Crystal; Symmetry; System; Theory; Remark; Vacuum work function [eV]
Mo3Ta(100); C2/m, #12; d_slab = 7.9 Å; GGA-PBEsol; -; 4.1
Np2Ni2In; P4/mbm; (100) surface, 10.5 Å film; HSEsol; not the ground state; 3.1
V4W3Mn; P4/mmm; (110) surface, 8.5 Å film; r²SCAN; -; 4.8
TiNi4Al5; P4/mmm; (101) surface, 11.2 Å film; HSE; -; 4.3
RhAg2Br6; P-31m, #162; sheet, 2 ML; r2SCAN+rVV10; -; 6.4
V3CrSe8; R-3m; sheet, 1 layer; r²SCAN; -; 5.5
Au4Pt(101); I4/m, #87; d_slab = 10.3 Å; r²SCAN; -; 5.2
PtCo2Fe; -; (100) film, ~7 Å thick, outermost Fe replaced by Cu; HISS; doubtful; 4.4